Calculated properties

Formula & System & Functional & Remark & Gibbs free energy of the reactant complex relative to the separated reactants at 25 °C [kJ/mol] & Free energy of the Zr–F bond-forming transition state TS1 relative to the isolated reactants at 25 °C [kJ/mol] & Gibbs energy with respect to the infinitely separated reactants of the intermediate with the bond intact and a new group other than water coordinated to the metal at 25 °C [kJ/mol] & ΔG$_{TS2}$ relative to the free reactants (Zr-O breaking, T = 25 °C) [kJ/mol] & ΔG$_{PC}$ relative to isolated reactants (T = 25 °C) [kJ/mol] \\
\hline
HF-mediated Zr–O bond scission in the ZrO$_2$ model cluster Zr(OH)$_3$-OZr(OH)$_3$ in water & pathway with the entering group first bound to the metal, at 1 M etchant with 3 more explicit waters & r2SCAN-D4/SMD//B3LYP-D4 & this method missed its lab check; includes the metal's uptake of water; the metal may hold too few waters; forms with a further bridge, which can be much lower, were left out & -66.3 & -50.2 & -116.4 & -68.9 & -86.7 \\